DFT results

When the reaction AsH2C(CH3)3(g) → AsHC(CH3)3* + H* (dissociative adsorption) at neighbouring atoms of two dimers in one row (bare Ge and bare Ge) on clean Si(001)-2×1 (2.36 nm² cell) is calculated with HSE06-D3(BJ)//r2SCAN+rVV10 (remark: r2SCAN+rVV10 missed its lab check on barriers; the path was followed in a higher electronic state), the surface reaction barrier from the adsorbed reactant, E_act is 0.72 eV, the apparent activation energy (TS relative to the separated reactants) is -0.84 eV and the backward reaction barrier is 1.12 eV.
We ran r2SCAN+rVV10 on a rearranged form of amorphous Al2O3 with F, after replacing 2.7 O per nm² by 2 F each (1.11 nm² cell) (remark: one patch of a glass that a learned potential made) and found that its number of broken back bonds per cell is 0.0.
When the gas-phase dissociation In(OAc)2⁻ → In(OAc)⁻ + OAc is calculated with ωB97M-V//ωB97X-D3(BJ) (remark: not checked against measurements), the dissociation energy at 0 K is 4.60 eV.
When coherently strained Ta on Pd(111) (2 ML thick) is calculated with r2SCAN+rVV10 (remark: the program warned about an electronic state; the slab's magnetism may be an artefact), the electronic work function (EWF) is 5.36 eV, the nearest-neighbor distance from the first layer to substrate Pd is 2.74 Å, the net Bader charge per atom of the first layer is 0.44 e, the surface-layer spin moment per atom, magnitude, from Hirshfeld analysis is 0.00 μB and the d-band center (ε_d) of the topmost layer relative to E_F is 1.04 eV.
When the reaction SiH3CH3(g) → SiH2CH3* + H* (dissociative adsorption) at facing atoms of two dimer rows (bare Si and bare Si) on 2×1-reconstructed clean Si(001) (2.36 nm² simulation cell) is calculated with RPBE//r2SCAN+rVV10 (remark: not checked against measurements), the binding energy before reaction (negative if bound) is 0.08 eV.
We ran HSE06 on r2SCAN geometries on a Zn atom (bonded to 4 O; 2.45 Å from the defect) at interstitial H (charge +1; as a hydroxyl; nearest metals Zn at 2.5 Å, Zn at 2.5 Å, In at 2.6 Å, Zn at 2.7 Å and Ga at 3.1 Å) in amorphous InGaZnO4 (remark: such values missed their lab check; a learned potential made the glass; includes a lasting rearrangement of the glass; the sign means little, as η is near 1) and found that its zinc-67 quadrupolar coupling C_Q is 30.2 MHz.
We ran r2SCAN+rVV10 on a free-standing (100) film of 4 cation layers cut from non-polar orthorhombic (Pbcn) HfO2 (indexed on a 4.9 × 5.7 × 5.2 Å cell, bare) (remark: the same calculation in HSE06 missed its lab check; the k-mesh can miss a band edge) and found that its ionisation energy I from bulk E_v (mean of top and bottom faces) is 8.16 eV.
We ran DFT (r2SCAN) on a vacant Ca site on the Ca-terminated (311) facet of Al2Ca in the C15 structure (non-reconstructed surface, lowest-γ termination) (remark: not checked against measurements; its lowest form is Al vacancy plus Al on Ca's site; this ideal face wouldn't be stable in equilibrium) and found that its 300 °C effective formation energy referred to the bulk crystal at stoichiometry is 0.86 eV.
We ran PBEsol ΔSCF on r2SCAN+rVV10 geometries on a C atom (bonded to O and W; C-O 1.14 Å, C-W 2.08 Å) of intact adsorbed W(CO)6 on clean C54-TiSi2(001) (adsorbed at a surface density of 0.64 × 10¹⁴ per cm²) (remark: its lab check passed, but had no case like this; the thin slab distorts; the surface is metastable, as it has a lower form; at best metastable, as a reacted form is lower) and found that its BE(C 1s) relative to the Fermi edge with single-line experimental calibration is 286.32 eV.
We ran DFT (PBEsol) on the bcc Mo(110) / Hf-terminated CuAl2-type Hf2Si(110) junction (bottom-up layer order, 10:3 surface-cell ratio, up to 1% applied strain, close-packed rows parallel) (remark: the same calculation in r2SCAN missed its lab check; an idealized interface; a lower structure may exist) and found that its work of adhesion between the lower Mo and the upper Hf2Si is 4.54 J/m².
When the gas-phase reaction Zr(OMe)3(SMe) → Zr(OMe)3 + SMe is calculated with a collision-limit estimate on ωB97M(2)//PBE0-D3(BJ) (remark: not checked against measurements), the upper bound on log10(k∞/s⁻¹) at 200 °C is -19.7, the upper bound on log10(k∞/s⁻¹) at 300 °C is -12.9 and the upper bound on log10(k∞/s⁻¹) at 400 °C is -8.0.
We ran RPBE + Boltzmann transport with electron-phonon scattering on rock salt scandium bismuthide (remark: the same calculation in r2SCAN missed its lab check; without dispersion, so weakly bound layers or chains may lie too far apart) and found that its phonon-limited electrical resistivity at 295 K is 21.9 uOhm cm and its electron mean free path λ at 295 K, from the ρλ product and the phonon-limited resistivity is 21.5 nm.
We ran DFT (r2SCAN) on interstitial H at the C core of the basal 30° Shockley partial in SiC (P63mc) (4H polytype, Burgers vector 1/3⟨1-100⟩, line along ⟨11-20⟩, glide plane (0001), core structure: glide set, with its core atoms paired along the line, one defect per 12.3 Å of line) (remark: this method missed its lab check in Si; the core shifts or is rebuilt, so it depends on the defects' spacing) and found that its binding energy to the dislocation (positive = attractive) for a mid-gap Fermi level, charge state 0 at the core and +1 in the bulk is 2.88 eV, its defect–dislocation binding energy for q = 0, positive for attraction is 3.46 eV and its defect–dislocation binding energy for q = -1, positive for attraction is 2.95 eV.
We ran r2SCAN with HSE06 band edges on the point defect Cr_Ga in monoclinic gallium oxide (at the 4i position with 6 O nearest neighbours, average bond length 2.00 Å, under the growth conditions giving the lowest formation energy, Δμ(Cr) = -1.09 eV, Δμ(Ga) = -0.17 eV vs. the elemental references) (remark: not checked against measurements) and found that its defect formation energy at the valence band maximum (q = +2) is -2.24 eV, its defect formation energy at the valence band maximum (q = +1) is -1.65 eV, its defect formation energy at the valence band maximum (q = 0) is 0.04 eV and its E_form (E_F at midgap) is 0.04 eV.
We ran PBE0-D3(BJ)/SMD//B3LYP-D4 with no outer waters on the aqueous equilibrium [SiO2(OH)2]²⁻ + H4SiO4 ⇌ [SiO(H2SiO4)(OH)2]²⁻ + H2O (ligand, in any protonation state: silicate) (remark: not checked against measurements, and ωB97M-V/SMD's mean absolute error on binding constants is 8.1 log units) and found that its log10 equilibrium constant (25 °C) is 10.6.
When the AbA-BcB stacking configuration of an R-type MoSe2-on-WSe2 bilayer (site letters run upward, cations lowercase and anions uppercase, layers constrained to equal in-plane lattice constants) is calculated with DFT (LDA) (remark: not checked against measurements), the distance from the top atomic plane of the lower layer to the bottom atomic plane of the upper layer is 3.053 Å, the potential step (top vacuum minus bottom vacuum) is -113.5 mV, the interlayer shear mode (SM) frequency for rigid layers is 18.5 cm⁻¹ and the wavenumber of the rigid-layer breathing mode is 28.2 cm⁻¹.